Calculated properties

| Compound | Case | Theory | Remark | Core-level C 1s binding energy (from the vacuum level of the adsorbate-free surface, calibrated to one measured line) [eV] |
|---|---|---|---|---|
| (101) face of alpha-cristobalite SiO2 with 2.4 O-bound trimethylsilyl groups and 2.4 OH groups per square nanometre | C atom (in a molecule with no bond to the surface; bonded to H and 2 C; one of 5 alike) of intact adsorbed aniline, adsorbed at an areal density of 0.61/nm² | PBEsol ΔSCF on r²SCAN+rVV10 geometries | its lab check passed, but had no case like this; one of several forms of this termination | 289.15 |